Computed values

1. W(110)-(2×1)-O (0.5 ML, threefold hollow sites), reaction [C6H5N]H* + Ru(EtCp)2 → [C6H5N]Ru(EtCp)* + EtCpH (Ru(EtCp)2 = bis(ethylcyclopentadienyl)ruthenium) at a full inhibitor layer of aniline (bound by aniline → C6H6N* + ½ H2; 3.5 per nm²), 1.70 nm² cell, gas at 10 Pa: transition-state theory on r²SCAN+rVV10 (remark: not checked against measurements; from a constrained structure, not a true saddle; the final products' energy is unknown; with estimated vibrations) log10 of the site-normalized net reaction rate in s⁻¹ at 150 °C, with competing channels neglected -61.5, log10 of the site-normalized net reaction rate in s⁻¹ at 250 °C, with competing channels neglected -50.0, log10 of the site-normalized net reaction rate in s⁻¹ at 350 °C, with competing channels neglected -42.1
2. bare TiN(100), reaction Mo(CO)6 → Mo(CO)5* + CO* at a full inhibitor layer of 1,3-dimethylimidazol-2-ylidene (bound by IMe → C5H7N2* + ½ H2; 3.4 per nm²), less one molecule per cell,, 1.78 nm² cell, gas at 10 Pa: transition-state theory on optB88-vdW//r²SCAN+rVV10 (remark: not checked against measurements; from a constrained structure, not a true saddle; the product can fall back, so it assumes a further step that takes 1 s; with estimated vibrations) log10 of the site-normalized net reaction rate in s⁻¹ at 150 °C, with competing channels neglected -4.3, log10 of the site-normalized net reaction rate in s⁻¹ at 250 °C, with competing channels neglected -6.5, log10 of the site-normalized net reaction rate in s⁻¹ at 350 °C, with competing channels neglected -8.0
3. clean (100) facet of Cu, reaction Hf(NMe2)4 → C8H23HfN4* + H* (by C-H scission; Hf(NMe2)4 = tetrakis(dimethylamido)hafnium) at a full inhibitor layer of aniline (bound by aniline → C6H6N* + ½ H2; 3.9 per nm²), less one molecule per cell,, 1.01 nm² cell, gas at 10 Pa: transition-state theory on optB88-vdW//r²SCAN+rVV10 (remark: not checked against measurements; a product has no bond to the surface, and might desorb; assumes that the H is carried off; from a constrained structure, not a true saddle; the inhibitors move aside, over an unknown barrier; with estimated vibrations) log10 of the site-normalized net reaction rate in s⁻¹ at 150 °C, with competing channels neglected -6.0, log10 of the site-normalized net reaction rate in s⁻¹ at 250 °C, with competing channels neglected -5.8, log10 of the site-normalized net reaction rate in s⁻¹ at 350 °C, with competing channels neglected -5.7
4. amorphous SiO₂ with 4.1 OH/nm², reaction [C2H3O2]* + Mo(MeCp)(CO)2(NO) → [C2H3O2]Mo(MeCp)(CO)(NO)* + CO (Mo(MeCp)(CO)2(NO) = dicarbonyl(methylcyclopentadienyl)(nitrosyl)molybdenum) at a full inhibitor layer of acetic acid (bound by AcOH + OH* → C2H3O2* + H2O; 3.4 per nm²), less one molecule per cell,, 1.45 nm² cell, gas at 10 Pa: transition-state theory on r²SCAN+rVV10 (remark: not checked against measurements; from a constrained structure, not a true saddle; one patch of a glass that a learned potential made; the separated products may be too high; the slab has a lower form; with estimated vibrations) log10 of the site-normalized net reaction rate in s⁻¹ at 150 °C, with competing channels neglected -12.5, log10 of the site-normalized net reaction rate in s⁻¹ at 250 °C, with competing channels neglected -10.4, log10 of the site-normalized net reaction rate in s⁻¹ at 350 °C, with competing channels neglected -9.0